First-principles data

With r2SCAN meta-GGA, we obtain for V_O–N complex near the a-SiO2/a-InGaZnO4 interface, model 2 (z = 0.5 Å into amorphous InGaZnO4, with z = 0 at interface 2) (remark: one site in one model; a metastable level in HSE06; the glass itself may hold the carrier; the same calculation in HSE06 missed its lab check) a +1/0 trap level above the valence band edge of amorphous InGaZnO4 of 0.75 eV and a 0/-1 trap level above the valence band edge of amorphous InGaZnO4 of 0.57 eV.
With DFT (PBEsol), we obtain for the hcp Ru(0001) / 3.5 B atoms per nm² / hcp Ru(0001) junction (listed from the bottom up, close-packed rows parallel) (remark: the same calculation in r2SCAN missed its lab check; an idealized interface) a minimum work of separation of 5.67 J m⁻².
Calculations on atomic hydrogen adsorbed on the Si-terminated (112) surface of tetragonal MoSi2 with 7.3 preadsorbed silicon atoms per nm² (surface cell area 1.24 nm²) with optB88-vdW//rev-vdW-DF2 (remark: the same calculation in rev-vdW-DF2 missed its lab check on clean surfaces; the surface itself rearranges; the layer rearranges into a lower form than its reference; the search may have missed a lower arrangement of the layer) yield a formation energy relative to H2(g) of -0.41 eV and a change in adsorbate binding energy from the clean surface (positive = weakened, negative = strengthened) of 0.13 eV.
Calculations on one impact of a neutral 5 eV H atom on Br-terminated Si(100)-(2×1) (one Br per dimer atom) (incident along the normal, aimed at a point 0.1 Å from the highest Si atom, on a line that passes 0.77 Å from Br 2.1 Å above the top and 0.10 Å from Si at the top, slab at 0 K, at the moment of the greatest force on the projectile) with r2SCAN molecular dynamics (remark: the total energy wasn't well conserved; one trajectory, not a mean) yield a kinetic energy of the projectile of 0.79 eV.
With PBEsol (partly with r2SCAN force constants) + T-matrix, we obtain for Ru substituting for Al (Ru(Al)) in wurtzite aluminum nitride (net charge +1 e) (remark: not checked against measurements; the defect's scattering is probably a little low; a weak resonance can come from the cell's size; from a small supercell, whose images affect the defect strongly) a phonon-scattering resonance frequency f_res of 2.6 THz.
With r2SCAN+rVV10, we obtain for the HCl + bare wurtzite ZnO(10-10) system (coverage 0.75 per nm², reacted: split into Cl (on Zn) and H (on O), 1 Cl-H bond opened) a dispersion component of the adsorption energy from the nonlocal correlation functional of -0.14 eV.
Calculations on the model's 2 O atoms bonded to five Hf in the amorphous HfO2 in a stack of amorphous HfO2 sandwiched between TaN(001) electrodes with PBEsol on r2SCAN geometries (remark: atoms' shifts narrowly missed their lab check; one small model of the interface; the shift's zero is unsure by a few tenths of an eV) yield a mean oxygen 1s core-level binding-energy shift (initial state) from the average over the amorphous HfO2 region 3 to 5.5 Å from the metal of 0.03 eV, a minimum initial-state O 1s core-level shift relative to the mean line in amorphous HfO2 3 to 5.5 Å from the metal of -0.13 eV and a maximum initial-state O 1s core-level shift relative to the mean line in amorphous HfO2 3 to 5.5 Å from the metal of 0.20 eV.
Calculations on an O atom (bonded to 2 Ga and 1 Zn; 3.14 Å from the defect) at an O vacancy (charge +2; the missing O was bonded to 2 Ga and 2 Zn; nearest metals Ga at 2.5 Å, Zn at 2.6 Å, Zn at 3.0 Å, Ga at 3.1 Å and Zn at 3.1 Å) in amorphous ternary oxide containing gallium and zinc in a mole ratio of 1 to 1 with r2SCAN meta-GGA (remark: such values missed their lab check; a learned potential made the glass) yield a C_Q (e²qQ/h) of ¹⁷O of 4.78 MHz and an electric field gradient asymmetry parameter of 0.57.
With DFT (PBEsol), we obtain for the 8-formula-unit CaTiO3 perovskite supercell with 1 Sc substituted for Ti and 1 F for O (lowest-energy config. found, stress = 0, SG P1, pseudocubic a ≤ b ≤ c) (remark: not checked against measurements; functionals disagree on how polar it is; includes local shifts around the defects) a mean Ti polar displacement along the a axis of 0.023 Å, a mean Ti polar displacement along the b axis of 0.029 Å and a mean Ti polar displacement along the c axis of 0.032 Å.
With r2SCAN meta-GGA, we obtain for the vacancy–H complex (V(O)–H(i)) in sinoite (disilicon dinitride oxide) (net charge -1 e) (remark: such values missed their lab check; the frozen core may make Si's shifts 10 to 20% too large) a Si 2p BE(defective) − BE(pristine), initial state only, single atom, higher-valued of 2 kinds of site at 3.9 Å from the defect centre of -0.54 eV and an initial-state Si 2p core-level binding energy shift relative to the pristine crystal for an atom 4.4 Å from the defect center of -0.78 eV.
Calculations on the gas-phase ion-pair formation e⁻ + IrCp(CO)(PH3) → IrCp(PH3)⁻ + CO⁺ + e⁻ with B2GP-PLYP-D3(BJ)//ωB97X-D3(BJ) (remark: not checked against measurements) yield a minimum energy thermochemically required for the reaction at 0 K of 16.31 eV.
With transition-state theory on optB88-vdW//r2SCAN+rVV10, we obtain for the reaction N-H* + SiH3(NSi2H6) → N-SiH2(NSi2H6)* + H2 on amorphous Si3N4 with 4.3 NH2 and 4.3 NH per 100 Å² of surface (supercell area 1.16 nm², p_gas = 10 Pa) (remark: r2SCAN+rVV10 missed its lab check on sticking probabilities; a lower path may exist; an unconfirmed saddle; its edge-sharing tetrahedra may be unusually reactive; one patch of a glass that a learned potential made; the slab has a lower form; with estimated vibrations) a log10 of net reaction events per site per second at 150 °C, disregarding competing reactions of -4.7, a log10 of net reaction events per site per second at 250 °C, disregarding competing reactions of -4.1, a log10 of net reaction events per site per second at 350 °C, disregarding competing reactions of -3.6 and a log10 of net reaction events per site per second at 450 °C, disregarding competing reactions of -3.3.
With r2SCAN ΔSCF on r2SCAN+rVV10 geometries, we obtain for a C atom (bonded to 2 H and 2 C; C-C 1.53 Å; one of 2 alike) of intact adsorbed HexSH on dried a-SiO2 with strained, exposed Si atoms and 1.4 free OH groups per nm² (at a coverage of 0.69/nm²) (remark: its lab check passed, but had no case like this; one small patch, and a learned potential made the glass; the surface is metastable, as it has a lower form) an E_B(C 1s) (adsorbate-free surface E_vac = 0, calibrated to one experimental line) of 290.78 eV.
With r2SCAN+rVV10, we obtain for wz-GaN with a cation-site Y concentration of 16.7% ((0001) layer biaxially strained by +3%, one quasi-random Ga40Y8N48 structure, one polar domain) (remark: this method missed its lab check) an effective d33 of a film clamped by its substrate, along the film normal of 7.49 pm/V.
With ωB97M-V//ωB97X-D3(BJ), we obtain for the Hf(NH3) + Cl⁻ channel of DEA to gaseous HfCl(NH3) (remark: not checked against measurements) a minimum energy thermochemically required for the reaction at 0 K of 2.03 eV.
Calculations on a Zn atom (bonded to 5 O at 1.97 to 2.28 Å) in amorphous indium gallium zinc oxide with an atomic ratio of In:Ga:Zn = 2:3:1 (non-defective cell, melt-quench realization 1) with r2SCAN meta-GGA (remark: such values missed their lab check; a learned potential made the glass; the sign means little, as η is near 1) yield a nuclear quadrupole coupling constant C_Q of ⁶⁷Zn of -16.8 MHz and an electric field gradient asymmetry parameter of 0.92.